Calculated properties

| Formula | Symmetry | System | Functional | Result |
|---|---|---|---|---|
| MnNi2Pd2Cu3 | P4mm | 1 + 1 superlattice | DFT-r2SCAN | D(E) averaged from about 0.4 eV below to about 0.4 eV above E_F 0.779 states/eV per atom; degree of spin polarisation around E_F -27.40 %; maximum site-projected spin moment 3.696 μB |
| NbSe | P-6m2, No. 187 | - | DFT-HSE06 | D(E) averaged from about 0.4 eV below to about 0.4 eV above E_F 0.531 states/eV per atom |